{"compound": "V14MoIr", "space_group": "P4/mmm", "system": "neutral V vacancy (site 3 of 5), 32-atom cell", "method": "HISS", "electronic density of states near the Fermi level (within about 0.4 eV) [states/eV per atom]": 0.852}
{"compound": "2H-NbS2", "system": "vanadium substituting for Nb, 1 of 8 replaced", "method": "rVV10", "electronic density of states near the Fermi level (within about 0.4 eV) [states/eV per atom]": 0.629, "spin polarization P close to the Fermi level [%]": -5.03, "largest atomic spin magnetic moment [μB]": 1.137}
{"compound": "LaPdAl11", "space_group": "C2/m", "method": "HSE06", "electronic density of states near the Fermi level (within about 0.4 eV) [states/eV per atom]": 0.372}
{"compound": "Ca3Pd2", "space_group": "R-3", "method": "PBEsol", "electronic density of states near the Fermi level (within about 0.4 eV) [states/eV per atom]": 0.429}
{"compound": "Fe5PtPd2Ni2", "space_group": "P4mm", "system": "Pb substituting for Pd (site 1 of 2), 25% Pb substitution", "method": "v2-sregTM", "electronic density of states near the Fermi level (within about 0.4 eV) [states/eV per atom]": 0.758, "spin polarization P close to the Fermi level [%]": -57.58, "net μ_spin per cell [μB]": 32.68, "largest atomic spin magnetic moment [μB]": 2.974}
{"compound": "YAg4Al8", "space_group": "C2/m", "system": "neutral Al vacancy (12-fold site), 26-atom cell", "method": "PBEsol", "electronic density of states near the Fermi level (within about 0.4 eV) [states/eV per atom]": 0.281}
{"compound": "ZrMoS2Te2", "space_group": "Cm", "system": "Ta substituting for Zr, 16.7% Ta substitution", "method": "rVV10", "electronic density of states near the Fermi level (within about 0.4 eV) [states/eV per atom]": 0.658}
{"compound": "Ca2Cu3Zn", "space_group": "Fmmm", "method": "PBEsol", "electronic density of states near the Fermi level (within about 0.4 eV) [states/eV per atom]": 0.461}
{"compound": "TaW4Mo3", "space_group": "Pmmm", "system": "Cr substituting for Mo (site 1 of 2), 1 in 12", "method": "r²SCAN", "electronic density of states near the Fermi level (within about 0.4 eV) [states/eV per atom]": 0.426}
{"compound": "YScPt2", "space_group": "Fm-3m", "system": "Nb substituting for Sc, 1 in 8", "method": "HSE06", "electronic density of states near the Fermi level (within about 0.4 eV) [states/eV per atom]": 0.472}
{"compound": "HfZr2N", "space_group": "Cmc21", "method": "N12", "electronic density of states near the Fermi level (within about 0.4 eV) [states/eV per atom]": 0.690}
{"compound": "Ir5In2Sn5", "space_group": "I4mm", "system": "neutral vacancy on the Sn sublattice (site 1 of 2), supercell of 36 atoms", "method": "r²SCAN", "remark": "doubtful: the average over energy may be far from the value at the Fermi level itself, and can even change the other way", "electronic density of states near the Fermi level (within about 0.4 eV) [states/eV per atom]": 0.376}
{"compound": "Au4In5Sn3", "space_group": "R3m", "system": "Cd substituting for In (site 1 of 5), 6.67% Cd substitution", "method": "TASK", "electronic density of states near the Fermi level (within about 0.4 eV) [states/eV per atom]": 0.317}
{"compound": "BaPd2P4", "space_group": "I4/mmm", "method": "HSE06", "electronic density of states near the Fermi level (within about 0.4 eV) [states/eV per atom]": 0.204}
{"compound": "ordered ZrPdCuGa0.5Al0.5", "space_group": "P-4m2", "method": "PBEsol", "electronic density of states near the Fermi level (within about 0.4 eV) [states/eV per atom]": 0.415, "shear modulus (VRH average) [GPa]": 30.56, "polycrystalline Young's modulus (Hill) [GPa]": 86.00, "stiffness matrix element C11 [GPa]": 207.3, "stiffness matrix element C12 [GPa]": 110.5, "stiffness matrix element C13 [GPa]": 144.4}
{"compound": "HfNi3Ge2", "space_group": "P63/mmc", "system": "neutral Hf antisite on the Ni site (14-fold site), supercell of 36 atoms", "method": "BEEF-vdW", "electronic density of states near the Fermi level (within about 0.4 eV) [states/eV per atom]": 0.589}
{"compound": "LaPt4Ni", "space_group": "P-31m", "system": "neutral vacancy on the Pt sublattice (8-fold site), supercell of 36 atoms", "method": "r2SCAN+SOC", "electronic density of states near the Fermi level (within about 0.4 eV) [states/eV per atom]": 0.739}
{"compound": "TiMnAl2", "space_group": "P4/mmm", "method": "r²SCAN", "electronic density of states near the Fermi level (within about 0.4 eV) [states/eV per atom]": 0.597, "spin polarization P close to the Fermi level [%]": -20.56, "largest atomic spin magnetic moment [μB]": 3.239}
{"compound": "Ba3LaAu4", "space_group": "P4/mmm", "method": "HISS", "electronic density of states near the Fermi level (within about 0.4 eV) [states/eV per atom]": 0.639}
{"compound": "MgScAu4Al2", "space_group": "R-3m", "method": "r²SCAN", "electronic density of states near the Fermi level (within about 0.4 eV) [states/eV per atom]": 0.372}
{"compound": "Hf5Si3", "space_group": "P63/mcm", "system": "Zr substituting for Hf (15-fold site), 5% Zr substitution", "method": "LAK", "electronic density of states near the Fermi level (within about 0.4 eV) [states/eV per atom]": 0.448}
{"compound": "Co2Ga2Sn", "space_group": "P-3m1", "system": "Si substituting for Ga, 16.7% Si", "method": "mBEEF", "electronic density of states near the Fermi level (within about 0.4 eV) [states/eV per atom]": 0.622}
{"compound": "Ba4GaO", "space_group": "Pmn21", "system": "neutral Ba vacancy (13-fold site), 24-atom cell", "method": "r²SCAN", "remark": "doubtful: a label or description may not fit the structure that was computed", "electronic density of states near the Fermi level (within about 0.4 eV) [states/eV per atom]": 0.912}
{"compound": "Y8Ge5S", "space_group": "I-4", "method": "r²SCAN", "electronic density of states near the Fermi level (within about 0.4 eV) [states/eV per atom]": 0.662}
{"compound": "YCu3Al2", "space_group": "Cmcm", "system": "La substituting for Y, 1 of 4 replaced", "method": "r2SCAN+SOC", "electronic density of states near the Fermi level (within about 0.4 eV) [states/eV per atom]": 0.391}
{"compound": "SrPd4Ag", "space_group": "F-43m", "system": "neutral vacancy on the Sr sublattice, supercell of 24 atoms", "method": "HSEsol", "electronic density of states near the Fermi level (within about 0.4 eV) [states/eV per atom]": 0.487}
{"compound": "Ca3Ir2B", "space_group": "C2/c", "system": "neutral Ca antisite on the Ir site, supercell of 24 atoms", "method": "HSE06", "electronic density of states near the Fermi level (within about 0.4 eV) [states/eV per atom]": 0.399}
{"compound": "ordered Ta0.375Nb0.625N", "space_group": "P3m1", "system": "O substituting for N (site 6 of 8), 12.5% O substitution", "method": "PBEsol", "electronic density of states near the Fermi level (within about 0.4 eV) [states/eV per atom]": 0.215}
{"compound": "MnFeHfSi2", "space_group": "I-4m2", "system": "neutral C at an interstitial site, supercell of 25 atoms", "method": "r²SCAN", "electronic density of states near the Fermi level (within about 0.4 eV) [states/eV per atom]": 0.467, "spin polarization P close to the Fermi level [%]": 3.91, "net μ_spin per cell [μB]": 23.3, "largest atomic spin magnetic moment [μB]": 2.813}
{"compound": "CaPtGa5", "space_group": "P4/mmm", "system": "Al substituting for Ga (12-fold site), 1 of 20 replaced", "method": "HSE06", "electronic density of states near the Fermi level (within about 0.4 eV) [states/eV per atom]": 0.251}
{"compound": "VWN2", "space_group": "P3m1", "method": "vdW-DF-C09", "electronic density of states near the Fermi level (within about 0.4 eV) [states/eV per atom]": 0.424}
{"compound": "W2Mo5CrN8", "space_group": "P3m1", "system": "C substituting for N (site 5 of 8), 4.17% C", "method": "PBEsol", "electronic density of states near the Fermi level (within about 0.4 eV) [states/eV per atom]": 0.461}